A freestanding sheet of tetragonal FeSe (#129) (3L) was studied in LDA (remark: doubtful), where its electronic density of states near the Fermi level (within about 0.2 eV) equals 0.722 states/eV per atom. The (100) surface of HfTiSi2 (Pmn21) (7.4 Å film) was studied in PW91, where its electronic density of states near the Fermi level (within about 0.2 eV) equals 0.604 states/eV per atom. The (0001) surface of CoNi3 (P63/mmc) (4.0 Å film) was studied in LDA, where its electronic density of states near the Fermi level (within about 0.2 eV) equals 1.570 states/eV per atom, its electron spin polarization in an energy window around EF equals -77.64 % and its maximum site-projected spin moment equals 1.763 μ_B. The (001) surface of LiNiO2 (I41/amd) (6.3 Å film) was studied in PBE, where its electronic density of states near the Fermi level (within about 0.2 eV) equals 0.523 states/eV per atom. Within PBEsol, the (110) facet of cubic CoNiSi (#216) (7.6 Å slab) is found to have an electronic density of states near the Fermi level (within about 0.2 eV) of 1.131 states/eV per atom, an electron spin polarization in an energy window around EF of -37.48 % and a maximum site-projected spin moment of 0.874 μ_B. The (11-20) facet of rhombohedral FeNiSi4 (#166) (3.8 Å slab) was studied in PBEsol (remark: doubtful), where its electronic density of states near the Fermi level (within about 0.2 eV) equals 0.507 states/eV per atom. The (0001) facet of dhcp Co (#194) (4.0 Å slab) was studied in PBEsol, where its electronic density of states near the Fermi level (within about 0.2 eV) equals 0.765 states/eV per atom, its electron spin polarization in an energy window around EF equals -57.83 % and its maximum site-projected spin moment equals 1.663 μ_B. L12 TaCo3 (Pm-3m) was studied in PBE, where its electronic density of states near the Fermi level (within about 0.2 eV) equals 0.983 states/eV per atom and its Fermi-surface average of vF equals 2.504 10⁵ m/s. Within PBE+D3(BJ), a freestanding sheet of trigonal TiS2 (#164) (2L) (remark: doubtful) is found to have an electronic density of states near the Fermi level (within about 0.2 eV) of 0.139 states/eV per atom. Within PBEsol, the (0001) surface of TaGe2 (P6222) (9.0 Å film) is found to have an electronic density of states near the Fermi level (within about 0.2 eV) of 0.800 states/eV per atom. Within PBE, a (001) film of Cu2Sb (about 12 Å thick, with As for the outermost Sb) is found to have an electronic density of states near the Fermi level (within about 0.2 eV) of 0.450 states/eV per atom. orthorhombic CaSn (#63) was studied in LDA, where its electronic density of states near the Fermi level (within about 0.2 eV) equals 0.499 states/eV per atom.